Calculated properties

Calculations on Ti4MnSe8 [F-43m] with PBEsol yield a lowest q = 0 optical phonon frequency ν_opt (minus sign if imaginary) of 75.32 cm^-1.
In experiments on bulk ScB2 (P6/mmm), the band gap is 0 eV (a metal, no gap). Calculations on the AlB2-type ScB2(10-11) surface (8.5 Å slab) with r2SCAN yield a calculated band gap E_g of 0.00 eV.
Calculations on Cr3Fe2Al6 [Immm] with r2SCAN (remark: doubtful: it includes the strain energy of another functional's geometry) yield a formation energy referenced to the Immm phases of Fe5Al6 and Cr5Al6 of 1.293 meV/atom.
With MACE-MPA-0 (machine-learned potential), we obtain for the LaRh6In5(010) surface [Cmmm] (13.6 Å slab) a surface energy of 1.08 J/m^2.
With r2SCAN, we obtain for AgCuIn2Bi2 [F222] an enthalpy of formation of 0.13 eV per atom.
Calculations on a neutral germanium-site vacancy in BaAuAgGe2 [I-4m2] (25 atoms per supercell, pure elements as reference) with PBEsol yield an E_form of 1.40 eV.
Calculations on the Hf5NbRu4(101) surface [P4/mmm] (12.6 Å slab) with r2SCAN yield a density of electronic states g(E) within roughly 0.2 eV on either side of the Fermi level of 0.510 states/eV per atom.
Calculations on the TaWSi(010) surface [Ima2] (9.0 Å slab) with PBEsol yield a surface energy of 3.26 J/m^2.
With r2SCAN, we obtain for CaPtCuGa2 [I-4m2] an enthalpy of formation of -0.61 eV per atom.
Calculations on La8GeSe4S3 [R-3m] with LDA yield an elastic stiffness constant C33 of 114.5 GPa, an elastic stiffness constant C44 of 68.73 GPa and an isotropic Poisson ratio (VRH) of 0.286.
Calculations on a substitutional magnesium impurity at the titanium site (site 2 of 2) in Ta5Ti3C8 [C222] (1 out of 6) with SCAN+rVV10 (remark: doubtful: it includes the strain energy of another functional's geometry) yield an energy of substitution of 2.78 eV.
In experiments on undoped Cu2CdSiS4 (orthorhombic, Pmn21), the band gap is 2.45 eV. Calculations on a substitutional niobium impurity at the silicon site in wurtzite-stannite Cu2CdSiS4 (1 out of 4) with PBEsol (remark: doubtful) yield a calculated max. energy gap near E_F of 0.890 eV.
Calculations on a neutral titanium antisite on the iridium site in ZrTiMoIr [F-43m] (32 atoms per supercell) with r2SCAN+SOC yield a density of electronic states g(E) within roughly 0.4 eV on either side of the Fermi level of 0.648 states/eV per atom.
With r2SCAN, we obtain for the Pt2AuSn6(10-10) surface [P-31m] (11.5 Å slab) a work function φ of 4.35 eV.
Calculations on the Ni2AuZn(100) surface [Pmmn] (10.6 Å slab) with HSE06 yield a density of electronic states g(E) within roughly 0.2 eV on either side of the Fermi level of 0.425 states/eV per atom.
Calculations on a sheet of Sr2CaI6 with HSEsol yield an E_vac − E_CBM of 2.38 eV.